DFT results

Zr$_{2}$AgAl in P4/mmm | DFT (PBEsol) | elastic stiffness constant C$_{13}$ 94.51 GPa | elastic stiffness constant C$_{33}$ 171.0 GPa | elastic stiffness constant C$_{44}$ 83.06 GPa | directionally averaged bare plasma frequency 4.566 eV | in-plane Drude plasma frequency 5.059 eV | bare c-axis plasma frequency ω$_{p}$,c 3.367 eV
LaSeF in P-6m2 | DFT-LDA | elastic stiffness constant C$_{13}$ 40.94 GPa | elastic stiffness constant C$_{33}$ 149.9 GPa | elastic stiffness constant C$_{44}$ 43.05 GPa | Poisson's ratio ν$_{H}$ in the Hill approximation 0.285 | longitudinal wave velocity of the polycrystalline aggregate 4.951 km/s | transverse acoustic velocity v$_{T}$ in polycrystalline form 2.716 km/s
Al6PAs4Sb in P3m1 | DFT (PBEsol) | elastic stiffness constant C$_{13}$ 35.35 GPa | elastic stiffness constant C$_{33}$ 144.6 GPa | elastic stiffness constant C$_{44}$ 29.54 GPa | Poisson's ratio ν$_{H}$ in the Hill approximation 0.276 | Vickers hardness (empirical model) 5.556 GPa | longitudinal wave velocity of the polycrystalline aggregate 5.723 km/s
Ca$_{2}$SbI in R$\bar{3}$m | DFT (PBEsol) | elastic stiffness constant C$_{13}$ 17.21 GPa | elastic stiffness constant C$_{33}$ 39.90 GPa | elastic stiffness constant C$_{44}$ 15.86 GPa | Poisson's ratio ν$_{H}$ in the Hill approximation 0.258 | longitudinal wave velocity of the polycrystalline aggregate 3.474 km/s | transverse acoustic velocity v$_{T}$ in polycrystalline form 1.985 km/s
RbAgTe in P$\bar{6}$m2 | DFT (PBEsol) | elastic stiffness constant C$_{13}$ 8.93 GPa | elastic stiffness constant C$_{33}$ 30.12 GPa | elastic stiffness constant C$_{44}$ 10.11 GPa | Poisson's ratio ν$_{H}$ in the Hill approximation 0.267 | longitudinal wave velocity of the polycrystalline aggregate 2.989 km/s | transverse acoustic velocity v$_{T}$ in polycrystalline form 1.686 km/s
Ba$_{2}$SrIn in P4/mmm | DFT (PBEsol) | elastic stiffness constant C$_{13}$ 11.18 GPa | elastic stiffness constant C$_{33}$ 16.51 GPa | elastic stiffness constant C$_{44}$ 12.74 GPa | directionally averaged bare plasma frequency 2.390 eV | in-plane Drude plasma frequency 2.693 eV | bare c-axis plasma frequency ω$_{p}$,c 1.621 eV
YNaK$_{2}$I$_{6}$ in R3, rhombohedral | DFT (PBEsol) | elastic stiffness constant C$_{13}$ 9.94 GPa | elastic stiffness constant C$_{33}$ 14.08 GPa | elastic stiffness constant C$_{44}$ 5.57 GPa | Poisson's ratio ν$_{H}$ in the Hill approximation 0.349 | longitudinal wave velocity of the polycrystalline aggregate 2.239 km/s | transverse acoustic velocity v$_{T}$ in polycrystalline form 1.078 km/s
NaCa$_{2}$SbO in P4/mmm | DFT (PBEsol) | elastic stiffness constant C$_{13}$ 24.48 GPa | elastic stiffness constant C$_{33}$ 109.7 GPa | elastic stiffness constant C$_{44}$ 44.03 GPa | Poisson's ratio ν$_{H}$ in the Hill approximation 0.186 | longitudinal wave velocity of the polycrystalline aggregate 5.508 km/s | transverse acoustic velocity v$_{T}$ in polycrystalline form 3.421 km/s
Ti$_{3}$AuRh$_{2}$ in P4/mmm | DFT (PBEsol) | elastic stiffness constant C$_{13}$ 165.1 GPa | elastic stiffness constant C$_{33}$ 250.4 GPa | elastic stiffness constant C$_{44}$ 59.09 GPa | maximum local spin moment 0.100 μ_B | Poisson's ratio ν$_{H}$ in the Hill approximation 0.374 | longitudinal wave velocity of the polycrystalline aggregate 5.047 km/s
HfTiMoAg in P4mm | DFT (PBEsol) | elastic stiffness constant C$_{13}$ 112.7 GPa | elastic stiffness constant C$_{33}$ 168.3 GPa | elastic stiffness constant C$_{44}$ 43.16 GPa | Poisson's ratio ν$_{H}$ in the Hill approximation 0.357 | longitudinal wave velocity of the polycrystalline aggregate 4.443 km/s | transverse acoustic velocity v$_{T}$ in polycrystalline form 2.094 km/s
CsInTe$_{2}$ in I$\bar{4}$m2 | SG4 | elastic stiffness constant C$_{13}$ 14.52 GPa | elastic stiffness constant C$_{33}$ 30.74 GPa | elastic stiffness constant C$_{44}$ 12.90 GPa | Poisson's ratio ν$_{H}$ in the Hill approximation 0.266 | longitudinal wave velocity of the polycrystalline aggregate 2.664 km/s | transverse acoustic velocity v$_{T}$ in polycrystalline form 1.504 km/s
CsNaS in P$\bar{6}$m2 | DFT (PBEsol) | elastic stiffness constant C$_{13}$ 7.27 GPa | elastic stiffness constant C$_{33}$ 31.26 GPa | elastic stiffness constant C$_{44}$ 7.80 GPa | Poisson's ratio ν$_{H}$ in the Hill approximation 0.290 | longitudinal wave velocity of the polycrystalline aggregate 3.203 km/s | transverse acoustic velocity v$_{T}$ in polycrystalline form 1.742 km/s